Computed values

At the r2SCAN level, B₂Si₁₃Sn₁₅ (P1) (intermediate defect pair) shows a shortest B···B pair distance d_min of 4.993 angstrom.